Computed values

compound	symmetry	case	method	remark	result
beta-gallium oxide	#12	Ti substitutional on Ga complexed with an In substitutional on Ga, charge +1, on the Ga site with 6 O at 1.94 to 2.07 Å, atom: In with 6 O at 2.06 to 2.22 Å, part of the defect	PBEsol ΔSCF on r2SCAN geometries	such values missed their lab check, which had only other elements	In 3d BE shift referenced to the indium-on-gallium defect with charge 0 0.49 eV
amorphous In-Ga-Zn-O (In:Ga:Zn = 2:1:1)	-	nearest metal to an H on metal at an O vacancy holding one H (charge -1; with two electrons trapped on metals)	HSE06 ΔSCF on r2SCAN geometries	not checked against measurements; a learned potential made the glass; without the cell's charged background, about 0.2 eV higher per unit of positive charge; most sites may ionize in a larger cell; some sites include a lasting rearrangement of the glass; most sites are probably less stable than at charge +1	In 3d XPS binding-energy shift from the element's average in the defect-free film (mean over 10 In-occupied sites) -0.15 eV; minimum In 3d core-level shift (CLS) across 10 In sites, referenced to the mean In binding energy in the defect-free film -0.61 eV; maximum ΔEB(In 3d) over 10 In-occupied sites, referenced to the mean for In in the defect-free film 0.16 eV; mean In 3d binding-energy shift of the 6 sites coordinated by 4 O and 1 H, referenced to the mean for In in the defect-free film -0.04 eV; mean In 3d binding-energy shift of the 4 sites coordinated by 5 O and 1 H, referenced to the mean for In in the defect-free film -0.32 eV; Zn 2p XPS binding-energy shift from the element's average in the defect-free film (mean over 13 Zn-occupied sites) -0.01 eV